{"formula": "Ag2S", "sg": "P4/nmm", "xc": "r²SCAN+D4", "formation energy per atom [eV/atom]": -0.1, "experiment": "Ag2S (rhombic, P21/c): formation enthalpy = -32 kJ/mol (298 K)"}